The (100) face of orthorhombic Pd5In3 intermetallic (space group Pbam, orthorhombic) (terminated by Pd over In) was studied in r²SCAN, where its outward relaxation of surface Pd atoms relative to the slab center equals -0.26 Å. Within r2SCAN+rVV10, hexagonal LiClO4·3H2O(11-20) (space group P63mc, hexagonal) (terminated by half a layer of H over half a layer of H and O) is found to have an outward relaxation of surface H atoms relative to the slab center of -0.32 Å. The (2-1-11) face of trigonal Sc6O (scandium oxide) (space group P-31m, trigonal) (terminated by 3 Sc over O) was studied in r²SCAN, where its outward relaxation of surface Sc atoms relative to the slab center equals -0.11 Å. Within r²SCAN, the (110) surface of Ba2CuF6 (space group Cmce) (ending in F over Ba) is found to have an outward relaxation of surface F atoms relative to the slab center of -0.58 Å. Within r2SCAN+rVV10, the (001) face of orthorhombic RbCaBr3 (rubidium calcium bromide) (space group Pnma, orthorhombic) (terminated by 2 Br over Br) is found to have an outward relaxation of surface Br atoms relative to the slab center of -0.03 Å. The (0001) surface of SrLaCu2Si2 (space group P-3m1) (ending in half a plane of Sr over CuSi) was studied in r²SCAN, where its outward relaxation of surface Sr atoms relative to the slab center equals -0.37 Å. The (101) face of pekovite (SrSi2B2O8) (terminated by half a layer of O over Sr) was studied in r²SCAN, where its outward relaxation of surface O atoms relative to the slab center equals 0.01 Å. Within r2SCAN+U, the (010) face of orthorhombic MgFeF4 (magnesium iron fluoride) (space group Cmmm, orthorhombic) (terminated by F over MgFeF2) is found to have an outward relaxation of surface F atoms relative to the slab center of -0.07 Å. The (010) surface of alpha-PbO2-type GeO2 (space group Pbcn) (ending in 2 O over Ge) was studied in r²SCAN, where its outward relaxation of surface O atoms relative to the slab center equals 0.10 Å. Within r²SCAN, the (10-1) surface of YTa3N6 (space group P21/m) (ending in N over Ta) is found to have an outward relaxation of surface N atoms relative to the slab center of -0.27 Å. Within r²SCAN, monoclinic Zn3Se2S(010) (space group Cc, monoclinic) (terminated by Zn2SeS over Zn2Se2) is found to have an outward relaxation of surface Se atoms relative to the slab center of 0.18 Å, an outward relaxation of surface Zn atoms relative to the slab center of -0.47 Å and an outward relaxation of surface S atoms relative to the slab center of 0.08 Å. B1 CaS(110) (terminated by half a layer of CaS over CaS) was studied in r²SCAN, where its outward relaxation of surface Ca atoms relative to the slab center equals -0.23 Å and its outward relaxation of surface S atoms relative to the slab center equals -0.05 Å. The (131) face of orthorhombic CsCu2Br3 (cesium copper bromide) (space group Cmcm, orthorhombic) (terminated by Cu over Br) was studied in r2SCAN+rVV10, where its outward relaxation of surface Cu atoms relative to the slab center equals -0.29 Å. Within r2SCAN+rVV10, monoclinic Cs3SmP2S8(101) (space group P21/c, monoclinic) (terminated by Cs (out of CsS) over half a layer of S, S, S (out of CsS), CsS, 2 P (out of CsP2S), CsS (out of CsP2S), Sm, 2 S, Cs (out of CsS), 2 S, half a layer of S, S, S (out of CsS) and 2 S) is found to have an outward relaxation of surface Cs atoms relative to the slab center of -0.30 Å. monoclinic DyMoO4Cl(001) (space group C2/m, monoclinic) (terminated by O over Mo) was studied in r²SCAN, where its outward relaxation of surface O atoms relative to the slab center equals -0.09 Å. Within r²SCAN, the (100) surface of Mg4CuGa (space group I422) (ending in half a plane of CuGa over 2 Mg) is found to have an outward relaxation of surface Cu atoms relative to the slab center of -0.39 Å and an outward relaxation of surface Ga atoms relative to the slab center of -0.16 Å.